{"formula": "theta-Al2O3", "case": "fluorine-on-oxygen substitution, charge 0, spin 1/2, on the O site with 3 Al at a mean 1.79 Å, about Cs symmetry", "xc": "DD-PBE0 on HSE06 geometries", "remark": "this charge is never the stable one", "spin population summed over all Al atoms [electrons]": 0.61, "spin population summed over all F atoms [electrons]": 0.11, "spin population summed over all O atoms [electrons]": 0.28}